Co<sub>7</sub>Na<sub>4</sub>O<sub>14</sub> (P-6)
functional: r2SCAN+U
energy separation to the next valence band of the same spin: 0.02 eV